Computed values

Compound & Case & Theory & Bader charge of one Al atom 3.7 Å from the defect center [e] & Bader charge of one O atom 3.7 Å from the defect center [e] & Bader charge of one O atom 3.9 Å from the defect center [e] & Bader charge of one O atom 4.0 Å from the defect center [e] & Bader charge of one O atom 4.5 Å from the defect center [e] \\
\hline
α-Al2O3 & O-site Cl paired with O-site C, charge +1 & DFT (r2SCAN) & 2.49 & -1.66 & -1.67 & -1.67 & -1.67 \\